## Hf2GeSiO8 (#35)
MACE-MPA-0 (machine-learned potential) results
Voigt–Reuss–Hill shear modulus: 118.1 GPa
polycrystalline Young's modulus (Hill): 297.8 GPa
Poisson's ratio ν_H in the Hill approximation: 0.261
polycrystalline P-wave velocity: 6.915 km/s
aggregate shear-wave velocity V_S: 3.930 km/s
Θ_D (elastic): 592.1 K

## zinc metagermanate ilmenite, +1% biaxial strain in (10-10), no Poisson relaxation
DFT-PBE results
calculated electronic band gap: 1.96 eV